Simulation summary

1. HfSnS₂SeTe (No. 1): DFT (LDA) (remark: doubtful: it includes the strain energy of another functional's geometry) energy relative to the composition-weighted average of Hf₂S₂SeTe and Sn₂S₂SeTe in their Pm forms 25.22 meV per atom
2. Hf3SnS4Se2Te2 (Cm): DFT (LDA) (remark: doubtful: it includes the strain energy of another functional's geometry) energy relative to the composition-weighted average of Hf₂S₂SeTe and Sn₂S₂SeTe in their Pm forms 20.48 meV per atom